An O atom (bonded to 3 In and 1 Ga; to 2 In and 1 Ga without the defect; 2.63 Å from the defect) at an O vacancy holding one H (charge -1; as H on metal; the missing O was bonded to 2 In and 1 Ga; nearest metals Ga at 1.8 Å, In at 2.2 Å, In at 2.5 Å, Ga at 3.2 Å and In at 3.5 Å) in low-density amorphous InGaZnO4 (5.24 g/cm³) was studied in HSE06 on r2SCAN geometries (remark: such values missed their lab check; a learned potential made the glass; metals trap two of the electrons, and in HSE06 such forms are almost never as stable as charge +1; includes a lasting rearrangement of the glass), where its ¹⁷O quadrupole coupling C_Q (eQV_zz/h) equals 3.63 MHz.